First-principles data

In_Sn in rutile tin dioxide (space group P42/mnm, tetragonal) (charge 0, spin 1/2, about Cs symmetry, nucleus: Sn with 6 O at 1.99 to 2.15 Å, 2.15 Å from the atom with the most spin) was studied in HSE06 (remark: the isotropic part lacks core polarization), where its isotropic ¹¹⁹Sn hyperfine coupling a equals 115 MHz and its axial ¹¹⁹Sn hyperfine coupling b (A∥ = a + 2b) equals 4.57 MHz.